When a film of Te$_{2}$O$_{5}$(001) (P2$_{1}$) on InSe(0001) (P$\bar{6}$m2) is calculated with r2SCAN+rVV10, the interface dipole is 0.06 eV. We ran r2SCAN+rVV10 on HgAuF$_{5}$ (P$\bar{1}$, No. 2) and found that its quadrupole coupling size (Au) is 198 MHz and its highest NQR line (Au) is 104 MHz. We ran r2SCAN+rVV10 on a film of BaSrTi$_{2}$O$_{6}$(110) (I4mm) [perovskite (100)] on Cu$_{3}$TaS$_{4}$(100) (P$\bar{4}$3m) and found that its work of separation is 0.74 J/m² and its interface dipole is -2.40 eV. When Nb replacing Ti ($\mathrm{Nb_{Ti}}$) in PbTi$_{2}$O$_{6}$ (C2/m, No. 12) is calculated with r2SCAN with HSE06 band edges (remark: further charges may be stable), the transition level above valence band (+1/0) is 2.21 eV and the transition level below conduction band (+1/0) is 0.01 eV. When W(110) on AlPO4(10−12) (berlinite structure) is calculated with r2SCAN+rVV10, the spacing is 1.33 Å. We ran r2SCAN on C15 YbIr$_{2}$ and found that its mean Bader basin volume (Yb) is 14.1 Å³ and its mean Bader basin volume (Ir) is 19.3 Å³. We ran r2SCAN + spin-orbit coupling on Ti3Fe2Co (P4/mmm) and found that its orbital moments (spins along c, Fe) is 0.021 μB and its orbital moments (spins along a, Fe) is 0.022 μB. When a Bi$_{2}$Te$_{3}$/SnS van der Waals heterostructure is calculated with r2SCAN+rVV10 with HSE06 band edges (remark: unreliable, as it has next to no gap; this method failed a lab check: barrier for holes), the hole barrier from the lower sheet into the upper is 0.350 eV. We ran r2SCAN + spin-orbit coupling on BaMn$_{2}$Ga$_{9}$ (P6/mmm, No. 191) and found that its orbital moments (spins along c, Mn) is 0.013 μB and its orbital moments (spins along a, Mn) is 0.018 μB. When a film of LiNbO$_{3}$(11$\bar{2}$0) (R3c) on Ba$_{2}$HfS$_{4}$(101) (I4/mmm) is calculated with r2SCAN+rVV10, the work of separation is 1.10 J/m² and the interface dipole is 1.09 eV. When Mn$_{2}$Pd$_{3}$Pt (Cmmm, No. 65) is calculated with r2SCAN + spin-orbit coupling, the orbital moments (spins along b, Mn) is 0.019 μB and the orbital moments (spins along c, Mn) is 0.027 μB. When interstitial Fe in amorphous HfO2 (mean over sites) is calculated with HSE06 (remark: this method failed its lab check; a learned potential made the glass), the transition level above valence band (+4/+3) is 0.59 eV. When La$_{2}$MgO$_{4}$ (Cmce, No. 64) is calculated with GW (G₀W₀@r2SCAN), the calculated band gap is 5.17 eV. We ran HSE06 on W on Ta's site in AgTaS3 (Cmcm) (remark: further charges may be stable) and found that its transition level above valence band (+1/0) is 0.13 eV and its transition level below conduction band (+1/0) is 0.26 eV. We ran r2SCAN on Mg$_{8}$Rh$_{4}$B (Fd$\bar{3}$m, No. 227) and found that its lowest plasmon is 12.44 eV. When BiBr$_{3}$ (C2/m, No. 12) is calculated with r2SCAN+rVV10, the rms displacement along one axis at 0 K (Bi) is 0.041 Å and the rms displacement along one axis at 0 K (Br) is 0.057 Å.